r²SCAN ΔSCF on r²SCAN+rVV10 geometries run on bare Mo(110) surface, Hf atom (bonded to 4 Br, and to 4 Mo of the surface) of intact adsorbed HfBr4, adsorbed at a surface density of 0.89 × 10¹⁴ per cm² (remark: not checked against measurements; partly dissociated, with a bond stretched by over 18%; less sure for a transition metal in a compound) finished: ΔE_B(Hf 4f7/2) relative to Hf bound to 4 Br in HfBr4(g), with the adsorbate-free work function φ added to the Fermi-referenced E_B = -4.04 eV, initial-state Hf 4f7/2 binding energy shift (vs. Hf bound to 4 Br in gaseous HfBr4, work function of the adsorbate-free surface added) = -1.06 eV, screening contribution ΔE_scr to the Hf 4f7/2 XPS shift from Hf with 4 Br nearest neighbours in HfBr4 vapour, after adding the surface's pre-adsorption work function = -2.98 eV
HSE06 on r²SCAN geometries run on a-InGaZnO4 (low density, 4.75 g/cc), O atom (bonded to 2 In and 1 Ga; 3.20 Å from the defect) at an O vacancy (charge 0; the missing O was bonded to 1 In and 2 Ga; nearest metals In at 1.6 Å, Ga at 1.6 Å, Ga at 2.5 Å, Ga at 3.3 Å and Ga at 3.6 Å) (remark: such values missed their lab check; a learned potential made the glass; includes a lasting rearrangement of the glass) finished: nuclear quadrupole coupling constant C_Q of ¹⁷O = 5.56 MHz
harmonic transition-state theory on optB88-vdW//rev-vdW-DF2 run on reaction B2* → 2 B* on Si-terminated MnP-type RhSi(011) (axes b < a < c) (remark: the same calculation in rev-vdW-DF2 missed its lab check on barriers; the saddle has no imaginary mode on a rigid slab) finished: log10 of the forward rate constant in s⁻¹ at 200 °C = -0.7, log10 of the forward rate constant in s⁻¹ at 300 °C = 1.7, log10 of the forward rate constant in s⁻¹ at 400 °C = 3.4, log₁₀(k_−1/s⁻¹), reverse step, per site with θ = 1 for each reacting adsorbate, T = 300 °C = 9.2
transition-state theory on r²SCAN+rVV10 run on pristine Cu(111), TiBr4 adsorbed, surface cell area 0.88 nm² finished: Arrhenius activation energy of molecular desorption at 250 °C = 1.86 eV, log₁₀ of the Arrhenius prefactor for desorption of the intact molecule, in s⁻¹, at 250 °C = 16.9, log10 of the first-order rate constant for molecular desorption in s⁻¹ at 150 °C = -5.3, log10 of the first-order rate constant for molecular desorption in s⁻¹ at 250 °C = -1.0, log10 of the first-order rate constant for molecular desorption in s⁻¹ at 350 °C = 1.8, log10 of the first-order rate constant for molecular desorption in s⁻¹ at 450 °C = 3.9